At the PET-OMAD-S (machine-learned potential) level, the Y2AuSi2 (100) surface (P4/mbm) (13.6 Å film) shows a surface energy of 1.35 J/m².
According to PET-OMat-S (machine-learned potential), Nb2Ru6B (Fm-3m) has a longitudinal speed of sound in a polycrystal of 6.367 km/s, a transverse speed of sound in a polycrystal of 3.408 km/s and an elastic Debye temperature of 470.5 K.
At the MS-B86bl level, a neutral In vacancy in Hf3Fe2In (P4/mmm) (24-atom cell) shows a density of states within about 0.4 eV of the Fermi level of 0.639 states/eV per atom.
At the hybrid DFT (HSE06) level, Ge substituting for Ni in Ba3NiO4 (R-3c) (1 in 4) shows a substitution energy of -0.61 eV.
According to DFT (PBEsol), CuGaSeTe (I212121) has a shear modulus (Hill average) of 27.61 GPa, a Young's modulus (Hill average) of 72.30 GPa, a Poisson's ratio (Hill average) of 0.309, a longitudinal speed of sound in a polycrystal of 4.142 km/s, a transverse speed of sound in a polycrystal of 2.176 km/s and an elastic Debye temperature of 250.5 K.
At the mBEEF level, the ordered Hg0.2Zn0.8S0.4Te0.6 (11-20) surface (R3m) (8.3 Å film) (remark: doubtful: it includes the strain energy of another functional's geometry) shows a surface energy of 0.11 J/m².
At the DFT (LDA) level, a chlorine-for-tellurium substitution (Cl_Te) in PtPdTe2Se2 (P21/c) (1 in 8) shows a theoretical gap between filled and empty levels of 0.000 eV.
According to DFT (PBEsol), ordered In0.8Al0.2P0.4Sb0.6 (C2) has a transverse speed of sound in a polycrystal of 2.259 km/s and an elastic Debye temperature of 243.3 K.
At the hybrid DFT (HSE06) level, a sheet of NiNb2S4Se2 shows a density of states within about 0.4 eV of the Fermi level of 0.118 states/eV per atom.
According to DFT (LDA), the In6Ga2Bi (010) surface (C2/m) (4.7 Å film) has a work function of 4.10 eV.
According to rev-vdW-DF2, Te4O4Se3S (Cm) (remark: doubtful: it relaxed to a cell whose proportions differ from the given one's by over 8%) has a volume of 19.6 Å³ per atom.
According to MS0, Y4Hf3 (I4/mmm) has a density of states within about 0.4 eV of the Fermi level of 1.485 states/eV per atom.
According to PET-OMat-S (machine-learned potential), Co4NiPd3 (P-6m2) has a shear modulus (Hill average) of 71.17 GPa, a Young's modulus (Hill average) of 187.9 GPa, an elastic constant C11 of 274.7 GPa, an elastic constant C12 of 128.5 GPa, an elastic constant C13 of 117.2 GPa and an elastic constant C33 of 292.6 GPa.
At the hybrid DFT (HSE06) level, ordered Mg0.8Zn0.2Y (P4/mmm) shows a density of states within about 0.2 eV of the Fermi level of 0.855 states/eV per atom.
At the MS-B86bl level, Zr2Ti2CrN5 (I4mm) (remark: not the ground state) shows a density of states within about 0.2 eV of the Fermi level of 0.353 states/eV per atom, a spin polarisation near the Fermi level of -6.29 % and a largest spin moment on one atom of 2.695 μB.
At the DFT (r2SCAN) level, a (010)-oriented surface of Sc2Se3 (scandium sesquiselenide) (Fddd) (10.7 Å film) shows a surface energy of 0.47 J/m².